compound	symmetry	system	theory	remark	result
α-dimagnesium tricarbide	-	-2.4% (001) biaxial strain	DFT-HSE06	-	volume 12 Å³/atom
Ga₂Se₂Te	No. 109	-4.5% biaxial strain in (110), no Poisson relaxation	r2SCANh	-	computed band gap 2.4 eV
SrSnC	No. 129	-	HSE12s	-	lowest optical phonon at the zone centre (negative if imaginary) 73.03 cm⁻¹
Ag₂TiSTe₂	No. 36	-	DFT-PBEsol	doubtful: a reported test of magnetic order or of stability may not show what is said of it	highest zone-centre vibration of the computed cell 392.8 cm⁻¹
Ti₄VC₄	No. 87	using the Ti₄HfC₄ cell parameters	optB88-vdW+SOC	-	density of states within about 0.2 eV of the Fermi level 0.553 states/eV per atom
Sn4Se7S	R3m	-	r2SCAN+rVV10	-	mean electron effective mass 0.33 m_e
CsPS₃	No. 71	-	DFT-r2SCAN	-	volume 31 Å³/atom
Zr₂Fe₂Al	No. 71	uniaxial [100] strain of +3%	DFT-r2SCAN	-	lowest optical phonon at the zone centre (negative if imaginary) 139.8 cm⁻¹
Mg₃Pd₃In	No. 166	-	DFT (LDA)	-	volume 17 Å³/atom
Sc₃Ti₂GaCo₆	No. 71	-	PET-OMat-S (machine-learned potential)	-	shear modulus (Hill average) 55.09 GPa; Young's modulus (Hill average) 145.9 GPa; highest zone-centre vibration of the computed cell 312.0 cm⁻¹; energy of mixing from ScTiCo2 and ScGaCo2 in the Fm-3m structure -9.024 meV/atom; Poisson's ratio (Hill average) 0.324; longitudinal speed of sound in a polycrystal 5.700 km/s
BaZnGa₂Mg	No. 119	-	DFT-PBEsol	-	phonon-limited resistivity at 300 K 22 μΩ cm
β′-MoO3	P21/c	+1% biaxial strain in the (001) plane	CHGNet 0.3.0 (machine-learned potential)	doubtful	energy relative to the unstrained cell -0.131 meV/atom; mean in-plane stress, positive in tension -0.038 GPa
SrMg₂Ag₃	No. 191	-	WC	-	density of states within about 0.2 eV of the Fermi level 0.402 states/eV per atom
SrMg2O3	Immm	on the lattice of BaMg2O3	GAM	-	computed band gap 2.9 eV
LiTiRhPb	No. 216	-	WC	doubtful	hole mass (harmonic mean over directions) 0.964 m_e
TaPd₂Al	No. 123	+2% (001) biaxial strain	MS0	-	volume 15 Å³/atom
BaBe2Sb2	I4/mmm	-	DFT-PBEsol	-	formation energy -0.3 eV/atom
zirconium orthogermanate	No. 65	+3% biaxial strain in (001), no Poisson relaxation	DFT-HSE06	-	computed smallest direct gap 2.856 eV
Hf₂Ru	No. 164	-	PET-MAD-S 1.6 (machine-learned potential)	-	formation energy -0.4 eV/atom
Ca₂AuSn	No. 123	-	DFT-HSE06	doubtful	mean Fermi velocity 7.109 10⁵ m/s
Mg₂CuPt₃Zn₆	No. 44	-	SevenNet-l3i5 (machine-learned potential)	-	volume 16 Å³/atom
MgPb2Zn2Se5	I-4m2	-	HISS	-	lowest optical phonon at the zone centre (negative if imaginary) -40.78 cm⁻¹
Ti₂WAl₃	No. 166	-	DFT-r2SCAN	-	formation energy -0.3 eV/atom
Ba5Te3SSe	Cm	+5.4% shear strain between [001] and [010]	PET-OMAD-S (machine-learned potential)	-	lowest optical phonon at the zone centre (negative if imaginary) 42.88 cm⁻¹
ScHfP₂	No. 141	-	DFT-HSE06	-	density of states within about 0.2 eV of the Fermi level 0.289 states/eV per atom
NbPO5	P4/nmm	-	DD-RSH-CAM	-	computed band gap 6.8 eV
LuNbSe₄	No. 15	-	N12	-	density of states within about 0.4 eV of the Fermi level 0.178 states/eV per atom
YPd₂Ga	No. 225	-	HISS	-	computed band gap 0.0 eV
Zr2MnZn3	R-3m	-	PBEsol+DMFT	-	largest lasting moment of a d shell in the paramagnet 1.631 μB; largest instantaneous moment of a d shell 2.591 μB; mass enhancement of the quasiparticles 1.725
ordered In₀.₅Ga₀.₅P	No. 115	superlattice period 2 + 2	DFT-r2SCAN	-	mean lattice thermal conductivity at 300 K 37.67 W/(m K); lattice thermal conductivity across the c axis at 300 K 41.14 W/(m K); lattice thermal conductivity along the c axis at 300 K 30.73 W/(m K); mean lattice thermal conductivity at 300 K with a single isotope of each element 38.73 W/(m K)
Rh₂Cu₃	No. 166	-	DFT (LDA)	doubtful	formation energy 0.3 eV/atom
Cd₅ZnSe₃STe₂	No. 8	-	rev-vdW-DF2	doubtful: the gap is so narrow that the bands may be inverted	mean electron effective mass 0.05 m_e